Computed values

compound  system  theory  remark  Al 2p core-level shift relative to the perfect crystal [eV]
corundum (Al2O3)  V_{O} defect, charge 0, atom: Al with 5 O at 1.87 to 2.05 Å, 1.8 Å from the defect  HSE06 ΔSCF on r²SCAN geometries  such values missed their lab check, which had only other elements  -0.48